Simulation summary

compound	case	theory	remark	bond dissociation energy at 0 K [eV]
gas-phase dissociation Si(SiMe3)Cl2 → SiCl2 + SiMe3	-	ωB97M-V//ωB97X-D3(BJ)	not checked against measurements	1.69
the gas-phase dissociation GeCl3(OH) → GeCl3 + OH	-	PBE0-D3(BJ)//ωB97X-D3(BJ)	not checked against measurements	3.97
reaction MoH₂(g) → MoH(g) + H(g)	-	ωB97M-V//ωB97X-D3(BJ)	not checked against measurements	2.44
gas-phase dissociation ZnCl(StBu) → ZnCl + StBu	-	B2GP-PLYP-D3(BJ)//ωB97X-D3(BJ)	not checked against measurements	3.38
the gas-phase dissociation IrOCl3 → IrCl3 + O	-	r2SCAN-D4//ωB97X-D3(BJ)	not checked against measurements	4.17
reaction SnClBr₂(g) → SnClBr(g) + Br(g)	-	B2GP-PLYP-D3(BJ)//ωB97X-D3(BJ)	not checked against measurements	1.34
gas-phase dissociation NiH(acac) → NiH + acac	acac: acetylacetonato	ωB97M-V//ωB97X-D3(BJ)	not checked against measurements	3.45
loss of AsH₃ from YCl₃(AsH₃) to give YCl₃ in the gas phase	-	B2GP-PLYP-D3(BJ)//ωB97X-D3(BJ)	not checked against measurements	0.88
the gas-phase dissociation PdO2 → PdO + O	-	B2GP-PLYP-D3(BJ)//ωB97X-D3(BJ)	not checked against measurements; a ground state's spin is unsure	2.34
reaction NCO(g) → CO(g) + N(g)	parent molecule: the neutral radical of the isocyanato ligand	r2SCAN-D4//ωB97X-D3(BJ)	not checked against measurements	2.88
reaction SiHCl₂Br(g) → SiHCl₂(g) + Br(g)	-	ωB97M-V//ωB97X-D3(BJ)	not checked against measurements	3.96
gas-phase dissociation GeCl3(NEt2) → GeCl3 + NEt2	-	B2GP-PLYP-D3(BJ)//ωB97X-D3(BJ)	not checked against measurements	3.15
loss of NH₂ from CuF(NH₂) to give CuF in the gas phase	-	ωB97M-V//ωB97X-D3(BJ)	not checked against measurements; the double hybrid and the other functionals disagree	2.58
reaction BBr₂(SH)(g) → BBr(SH)(g) + Br(g)	-	B2GP-PLYP-D3(BJ)//ωB97X-D3(BJ)	not checked against measurements	4.18
gas-phase dissociation AlMe(OiPr) → Al(OiPr) + CH3	-	ωB97M-V//ωB97X-D3(BJ)	not checked against measurements	1.24
the gas-phase dissociation Ir(CO)(NH3) → Ir(CO) + NH3	-	ωB97M-V//ωB97X-D3(BJ)	not checked against measurements	1.76